DFT results

gas-phase protonolysis Ir(acac)(CO)2 + HBr → IrBr(CO)2 + Hacac, Hacac: acetylacetone (enol), acac: acetylacetonate
functional: ωB97X-D3(BJ)
new Ir–Br bond length in the first product: 2.36 Å
BO_Mayer(Ir–Br) of the new bond in product 1: 0.99
q_Hirshfeld(Ir) in product 1: 0.09 e
length of the new hydrogen–oxygen bond in the second reaction product: 1.01 Å
H-O Mayer BO (bond formed, product 2): 0.86